{"compound": "Ca6Mg5Ag", "space_group": "Cmmm", "method": "r²SCAN", "worst-axis resistivity scaling figure of merit ρ_0 × λ [×10⁻¹⁶ Ω m²]": 16.1}
{"compound": "B4 La1 Ta1", "space_group": "P6/mmm, no. 191", "method": "r²SCAN", "worst-axis resistivity scaling figure of merit ρ_0 × λ [×10⁻¹⁶ Ω m²]": 30.4}
{"compound": "Ga1 Mn1 P1 Sr1", "space_group": "P4/nmm, no. 129", "method": "r2SCAN+rVV10", "worst-axis resistivity scaling figure of merit ρ_0 × λ [×10⁻¹⁶ Ω m²]": 189}
{"compound": "Ta2MnAl3", "space_group": "P63/mmc", "method": "r²SCAN", "worst-axis resistivity scaling figure of merit ρ_0 × λ [×10⁻¹⁶ Ω m²]": 31.1}
{"compound": "Al1 Ga5 Zr4", "space_group": "P4/m, no. 83", "method": "r²SCAN", "worst-axis resistivity scaling figure of merit ρ_0 × λ [×10⁻¹⁶ Ω m²]": 21.0}
{"compound": "Au3 Cd1 Rb4", "space_group": "Pmm2, no. 25", "method": "r²SCAN", "worst-axis resistivity scaling figure of merit ρ_0 × λ [×10⁻¹⁶ Ω m²]": 209}
{"compound": "Al1 Mg2 Pt3", "space_group": "Cmmm, no. 65", "method": "r²SCAN", "worst-axis resistivity scaling figure of merit ρ_0 × λ [×10⁻¹⁶ Ω m²]": 18.6}
{"compound": "Bi2 Ga1 La1", "space_group": "P4/mmm, no. 123", "method": "r2SCAN+rVV10", "worst-axis resistivity scaling figure of merit ρ_0 × λ [×10⁻¹⁶ Ω m²]": 19.2}
{"compound": "Ga2 La2 Y1", "space_group": "P4/mbm, no. 127", "method": "r²SCAN", "worst-axis resistivity scaling figure of merit ρ_0 × λ [×10⁻¹⁶ Ω m²]": 22.5}
{"compound": "Al1 Au3 Mn2", "space_group": "Cmmm, no. 65", "method": "r²SCAN", "worst-axis resistivity scaling figure of merit ρ_0 × λ [×10⁻¹⁶ Ω m²]": 18.8}
{"compound": "Co6 Fe1 Mn1", "space_group": "Amm2, no. 38", "method": "r²SCAN", "worst-axis resistivity scaling figure of merit ρ_0 × λ [×10⁻¹⁶ Ω m²]": 9.33, "current spin polarisation P [%]": 62}
{"compound": "Fe6Ga2C", "space_group": "P4/mmm", "method": "r²SCAN", "worst-axis resistivity scaling figure of merit ρ_0 × λ [×10⁻¹⁶ Ω m²]": 30.9, "current spin polarisation P [%]": 11}
{"compound": "Mg1 N1 Zr3", "space_group": "C2/m, no. 12", "method": "r²SCAN", "worst-axis resistivity scaling figure of merit ρ_0 × λ [×10⁻¹⁶ Ω m²]": 36.3}
{"compound": "Fr3 Se2 Te2", "space_group": "P-1, no. 2", "method": "r2SCAN+rVV10", "worst-axis resistivity scaling figure of merit ρ_0 × λ [×10⁻¹⁶ Ω m²]": 461}
{"compound": "Mn1 Ru2 Ti1", "space_group": "P4/mmm, no. 123", "method": "r²SCAN", "worst-axis resistivity scaling figure of merit ρ_0 × λ [×10⁻¹⁶ Ω m²]": 12.8, "current spin polarisation P [%]": 12}
{"compound": "Cu1 Mg4 Ni1", "space_group": "P6_222, no. 180", "method": "r²SCAN", "worst-axis resistivity scaling figure of merit ρ_0 × λ [×10⁻¹⁶ Ω m²]": 17.3}